adsorbed BH$_{3}$ on TMS-capped α-cristobalite SiO$_{2}$(101), 2.4 O-TMS/nm² and 2.4 OH/nm² (coverage 0.61 per nm², reacted: BCH6 (with CH3 from the surface, on Si)) was studied in rev-vdW-DF2//r²SCAN+rVV10 (remark: not checked against measurements; one of several forms of this termination; counts from the monomer, though the vapour can be largely dimers; other products may be lower), where its reactive adsorption energy from the gas (negative if exothermic) equals -0.87 eV.
gaseous ZrClBr3⁺ (doublet, cation of: tribromochlorozirconium) was studied in ωB97X-D3(BJ), where its Hirshfeld charge q(Zr) equals 0.70 e, its Hirshfeld charge q(Cl) equals -0.05 e, its lowest Hirshfeld partial charge on any Br atom equals 0.01 e, its highest Hirshfeld charge on any Br atom equals 0.17 e, its Hirshfeld spin on Zr equals -0.01 and its Hirshfeld spin on Cl equals 0.00.
A Zn atom (bonded to 4 O; 2.89 Å from the defect) at interstitial H (charge +1; as a hydroxyl; nearest metals Zn at 2.3 Å, Zn at 2.4 Å, Zn at 2.4 Å, Zn at 2.5 Å and Zn at 2.9 Å) in amorphous indium zinc oxide with an atomic In:Zn ratio of 1:5 was studied in LAK on r²SCAN geometries (remark: such values missed their lab check; a learned potential made the glass; includes a lasting rearrangement of the glass), where its ⁶⁷Zn NQCC (C_Q) equals -15.0 MHz.
H atom transfer from adsorbed SiH$_{2}$Cl$_{2}$ to the Si-terminated C54-TiSi$_{2}$(111) surface, leaving SiHCl$_{2}$* was studied in r²SCAN+rVV10//rev-vdW-DF2 (remark: not checked against measurements), where its reaction energy with each species adsorbed separately equals -0.47 eV.
Within r²SCAN, Zr on La's site in hexagonal La2O3 (space group P-3m1) (in its lowest form at each charge) (remark: not checked against measurements) is found to have a (+/−) charge transition level above the VBM of 4.03 eV, a pressure coefficient of the (+1/-1) charge transition level with respect to the valence band edge of 19 meV/GPa and a shift per unit pressure of the (+1/-1) trap depth measured from the conduction band edge, E$_{C}$ − E$_{T}$ of -17 meV/GPa.
Within a collision-limit estimate on ωB97M-V//PBE0-D3(BJ), the gas-phase reaction [Zn(SiH3)2]2 → 2 Zn(SiH3)2 (remark: not checked against measurements; at the collision or kT/h limit) is found to have a log₁₀ of the upper-bound high-pressure-limit rate coefficient in s⁻¹ at 200 °C of 13.0, a log₁₀ of the upper-bound high-pressure-limit rate coefficient in s⁻¹ at 300 °C of 13.1 and a log₁₀ of the upper-bound high-pressure-limit rate coefficient in s⁻¹ at 400 °C of 13.1.
Within GGA-PBEsol, orthorhombic Pca2₁ HfO$_{2}$ (epitaxial constraint: polar phase (011), biaxial strain +3%, orientation chosen by lowest energy for this phase) (remark: not checked against measurements) is found to have an energy relative to the polar o-phase (Pca2_1) film of 0.0 meV per formula unit.
Within r²SCAN-D4//ωB97X-D3(BJ), the gas-phase dissociative ionization e⁻ + HiPr-amd → CH3CHNHC(CH3)NCH(CH3)2 + CH3⁺ + 2 e⁻ (parent molecule: N,N'-diisopropylacetamidine) is found to have an E$_{th}$ (thermochemical, 0 K) of 13.22 eV.
Within ωB97X-D3(BJ), gaseous AlMe2(NiPr2) (name: (diisopropylamido)dimethylaluminium) is found to have a Hirshfeld charge q(Al) of 0.55 e, a net charge on each methyl ligand from Hirshfeld population analysis of -0.20 e and a Hirshfeld charge on the diisopropylamido ligand of -0.16 e.
a near-interface Ge vacancy in a pseudomorphic Si$_{0.5}$Ge$_{0.5}$/Si(001) heterostructure (z = 4.9 Å into Si$_{0.5}$Ge$_{0.5}$, with z = 0 at interface 1, site surrounded by 2 Ge and 2 Si nearest neighbours) was studied in HISS (remark: one site in one model; the same calculation in HSE06 missed its lab check), where its (0/-1) charge transition level above the VBM of Si$_{0.5}$Ge$_{0.5}$ equals 0.52 eV and its (-1/-2) charge transition level above the VBM of Si$_{0.5}$Ge$_{0.5}$ equals 0.80 eV.
A Ti atom (bonded to 4 Cl, and to 2 O of the surface) of intact adsorbed TiCl4 on pristine am-InGaZnO$_{4}$ surface (coverage 0.86 × 10¹⁴ cm⁻²) was studied in r²SCAN ΔSCF on r²SCAN+rVV10 geometries (remark: not checked against measurements; one small patch, and a learned potential made the glass; less sure, as electrons probably drifted into a level that the hole pulls down; less sure for a transition metal in a compound), where its ΔBE(Ti 2p3/2) vs. gas-phase TiCl$_{4}$ (reference Ti bonded to 4 Cl) equals -0.87 eV and its Ti 2p3/2 final-state shift (screening part only) vs. Ti bonded to 4 Cl in TiCl$_{4}$(g) equals -1.63 eV.
Within ωB97X-D3(BJ), gaseous RuF3(OH)⁻ (quartet, anion of: trifluoro(hydroxo)ruthenium) is found to have a Hirshfeld charge q(Ru) of 0.48 e, a lowest Hirshfeld partial charge on any F atom of -0.40 e, a highest Hirshfeld charge on any F atom of -0.37 e, a Hirshfeld charge of the hydroxo ligand of -0.33 e, a Hirshfeld spin on Ru of 2.47 and a lowest Hirshfeld spin population among the fluorine atoms of 0.12.
Thallium replacing gallium at the intrinsic stacking fault on the (111) plane in GaAs (space group F$\bar{4}$3m, cubic) (charge state 0) was studied in PBEsol on rescaled r²SCAN geometries (VASP) (remark: not checked against measurements), where its segregation energy at the site closest to the fault plane (negative = bound) equals -0.029 eV.
the gas-phase dissociation RhCp(CO)(NMe3) → Rh(CO)(NMe3) + Cp was studied in B2GP-PLYP-D3(BJ)//ωB97X-D3(BJ) (remark: not checked against measurements), where its bond strength (BDE, 0 K) equals 3.19 eV.
Within HSE06, O_i in a-In-Ga-Zn-O (In:Ga:Zn = 2:3:1) (Fermi level at the conduction band edge, relative to ½O$_{2}$) (remark: a learned potential made the glass; not checked against measurements, and a related check on crystals missed) is found to have a σ of the defect formation energy E^f over all sampled sites for q = 0 of 0.23 eV and a σ of the defect formation energy E^f over all sampled sites for q = -2 of 0.35 eV.
The point defect Sn$_{Se}$ in As$_{2}$Se$_{3}$ (space group C2/m, monoclinic) (at the 4i position with 3 As nearest neighbours at 2.64 Å on average) was studied in r²SCAN+rVV10, where its nearest-neighbour Sn–As distance, charge state 0 equals 2.74 Å, its Sn dopant offset from the lattice site at q = 0 equals 0.18 Å, its nearest-neighbour Sn–As distance, charge state -2 equals 2.70 Å and its Sn dopant offset from the lattice site at q = -2 equals 0.24 Å.